Within PBEsol+DMFT, RhCo3Pt2 (space group P-3m1) is found to have a maximum PM-phase persistent d-shell moment of 1.452 Bohr magnetons, a largest instantaneous d-electron local moment of 1.836 Bohr magnetons and a quasi-particle mass in units of the bare band mass of 3.120.